Q: What does DD-r2SCANH give for MgAs₂O₆ (P-31m) (uniaxial strain ∥ [11-20]: -2.4%, transverse dimensions constant)?
A: The calculated minimum direct energy gap is 7.661 eV.